DFT results

[r2SCAN+D3(BJ)] BSe, sheet, two layers, parallel, Se over Se: valence band maximum below the vacuum level = 5.74 eV
[MS1] SiS2, freestanding sheet, 2L, θ = 0°, S aligned over a deeper S atom: valence band maximum below the vacuum level = 6.70 eV
[HSE06+D3(BJ)] InGaSSe2, freestanding sheet, 180°-twisted bilayer, Se-on-Ga stacking (remark: doubtful: the run may have ended in a false, metastable or unconverged electronic or spin state): valence band maximum below the vacuum level = 3.89 eV
[LDA] LuOBr, freestanding sheet, parallel bilayer, Br-on-Br stacking: valence band maximum below the vacuum level = 7.27 eV
[r²SCAN] VSe2H, sheet, two layers, parallel, Se over V: valence band maximum below the vacuum level = 5.75 eV
[r2SCAN+rVV10] Ca2In2S5, freestanding sheet, 2L, θ = 0°, S aligned over a deeper S atom: valence band maximum below the vacuum level = 5.90 eV
[HSE06+D3] GaAlSeS, freestanding sheet (remark: doubtful): valence band maximum below the vacuum level = 6.08 eV
[HSE06+D3] GaSe, freestanding sheet: valence band maximum below the vacuum level = 6.29 eV
[HSE06] PbAt2, freestanding sheet, bilayer, one layer rotated by 180°, At directly above At: valence band maximum below the vacuum level = 6.19 eV
[rev-vdW-DF2] Sc2Se3, sheet, two layers, parallel, Se over a deeper Se: valence band maximum below the vacuum level = 6.38 eV
[LDA] Mg2Ga2S5, sheet, two layers, parallel, S over a deeper S: valence band maximum below the vacuum level = 5.63 eV
[HSE06+D3] Po2Bi2S, freestanding sheet, bilayer, one layer rotated by 180°, Po directly above Po: valence band maximum below the vacuum level = 5.08 eV
[r2SCAN+D3(BJ)] LaFI2, freestanding sheet, parallel bilayer, I-on-I stacking: valence band maximum below the vacuum level = 6.77 eV
[sX-LDA] Pb2Bi2S5, freestanding sheet, 2L, θ = 180°, S aligned over a deeper S atom (remark: doubtful: the run may have ended in a false, metastable or unconverged electronic or spin state): valence band maximum below the vacuum level = 6.56 eV
[HSE06+D3] PbZnSeTe, freestanding sheet, 180°-twisted bilayer, Se-on-Zn stacking (remark: doubtful): valence band maximum below the vacuum level = 5.73 eV
[r2SCAN+D3(BJ)] GaTeSiAs, freestanding sheet, parallel bilayer, Te-on-Te stacking (remark: doubtful): valence band maximum below the vacuum level = 5.51 eV
[r²SCAN] MgSnSi2O6, freestanding sheet, bilayer, parallel stacking, Sn over Mg (remark: doubtful): valence band maximum below the vacuum level = 2.61 eV
[HSE06+D3] GeP, freestanding sheet, parallel bilayer, P-on-P stacking: valence band maximum below the vacuum level = 5.90 eV
[HSE06@PBE] In2SeS, sheet, two layers, parallel, S over a hollow (remark: doubtful): valence band maximum below the vacuum level = 6.08 eV
[r2SCAN+rVV10] CrSCl, sheet, two layers, parallel, Cl over Cl (remark: doubtful): valence band maximum below the vacuum level = 7.01 eV
[r2SCAN+rVV10] Sb2S2Te, freestanding sheet, bilayer, parallel stacking, S over Sb: valence band maximum below the vacuum level = 5.97 eV
[HSEsol] Ga2TeSe, sheet, two layers, turned 180°, Se over a hollow (remark: doubtful): valence band maximum below the vacuum level = 5.31 eV
[HSE06+D3] Te2As2S, sheet, two layers, parallel, Te over As: valence band maximum below the vacuum level = 5.07 eV
[HSE06@PBE] WSTe, freestanding sheet, 180°-twisted bilayer, S-on-W stacking (remark: doubtful): valence band maximum below the vacuum level = 3.30 eV
[TASK] NbS2H, freestanding sheet, 180°-twisted bilayer, S-on-Nb stacking: valence band maximum below the vacuum level = 6.63 eV
[HISS] NiO2, freestanding sheet, bilayer, one layer rotated by 180°, O directly above O: valence band maximum below the vacuum level = 10.49 eV
[rev-vdW-DF2] Po3Bi2, freestanding sheet: valence band maximum below the vacuum level = 5.10 eV
[rev-vdW-DF2] CdBr2, freestanding sheet, 2L, θ = 0°, Br aligned over a deeper Br atom: valence band maximum below the vacuum level = 7.35 eV
[rev-vdW-DF2] HfSSe, freestanding sheet (remark: doubtful): valence band maximum below the vacuum level = 5.97 eV
[LDA] ordered AgBr0.5I0.5, freestanding sheet, 180°-twisted bilayer, I-on-Br stacking (remark: doubtful): valence band maximum below the vacuum level = 6.23 eV
[mTASK] ordered GeSe0.5Te0.5, freestanding sheet, 2L, twist angle 0°, Se aligned over a subsurface Ge atom (remark: doubtful): valence band maximum below the vacuum level = 2.78 eV
[mBEEF] PbZnSe2, freestanding sheet (remark: doubtful): valence band maximum below the vacuum level = 3.28 eV